Simulation summary

According to GGA-PBEsol, a Li substitutional on Ge (3-fold site) in a sheet of Ge2PBr (12.5% Li substitution) has an electron work function of 5.7 eV.

At the r2SCAN meta-GGA level, NiCoGeSi (100) (No. 4) (t_film = 13.5 Å) shows an electron work function of 4.7 eV.

At the GGA-PBEsol level, a film with its surfaces parallel to the (10-10) planes of ScAgGe (scandium silver germanide) (thickness: approx. 8 Å, indexing: ordered cell, substitution: Cd for outermost Ag) shows an electron work function of 4.3 eV.

According to r2SCAN meta-GGA, Zr2CSn MAX phase (11-20) (t_film = 6.7 Å) has an electron work function of 3.2 eV.

At the GGA-PBE level, a film with its surfaces parallel to the (100) planes of TiSi (titanium silicide) (~7 Å thick, outermost Ti replaced by Ta) shows an electron work function of 4.0 eV.

At the GGA-PBE level, the (001) surface plane of MnTe2 (manganese telluride) (No. 205) (t_film = 13.4 Å) shows an electron work function of 4.6 eV.

According to GGA-PBE, the (110) surface plane of NbP (niobium phosphide) (No. 109) (t_film = 3.5 Å) has an electron work function of 4.3 eV.

According to DFT-LDA, the (0001) surface of MnCo2 (P-3m1) (17.9 Å film) (remark: doubtful) has an electron work function of 5.2 eV.

Experiment gives EuB6 (Pm-3m) a work function of 4.9 eV (thermionic emission). At the GGA-PBEsol level, the (110) surface plane of EuB6 (europium boride) (No. 221) (t_film = 11.7 Å) shows an electron work function of 5.0 eV.

At the GGA-PBEsol level, CsSeO4 (001) (No. 141) (t_film = 3.6 Å) shows an electron work function of 7.4 eV.

According to GGA-PBEsol, a (10-10) film of MnNbAs2 (about 9 Å thick, with P for the outermost As) has an electron work function of 4.8 eV.

According to GGA-PBEsol, the (10-10) surface of WMoC2 (P-3m1) (5.1 Å film) has an electron work function of 4.7 eV.